Computed values

WRuNiSi3 (space group R3m), (11-20) surface, 7.8 Å film by r2SCAN -> specific surface energy 1.85 J/m^2
hexagonal TiCu3Al2(10-10) surface (space group P63/mmc), d_slab = 10.6 Å by LDA -> density of states within about 0.2 eV of the Fermi energy 0.614 states/eV per atom